DFT results

- TmH3 in P6_3/mmc, hexagonal, Ti-on-Tm substitution (TiTm), 1 in 6: HSE06 hybrid DFT N(E) within ~0.4 eV of EF 0.095 states/eV per atom, DOS spin polarization near EF 75.30 %, net μ_spin per cell 10.81 μ_B, maximum local spin moment 1.965 μ_B
- W2N3, ultrathin sheet: r2SCAN meta-GGA N(E) within ~0.4 eV of EF 0.352 states/eV per atom
- Mg3Sc2Co2 in P2/m, monoclinic: HSE06 hybrid DFT N(E) within ~0.4 eV of EF 0.358 states/eV per atom
- RuCoCu2 in P4/mmm, tetragonal, Mn-on-Co substitution (MnCo), 1 in 9: r2SCAN meta-GGA N(E) within ~0.4 eV of EF 0.731 states/eV per atom, DOS spin polarization near EF -9.09 %, net μ_spin per cell 29.72 μ_B, maximum local spin moment 3.757 μ_B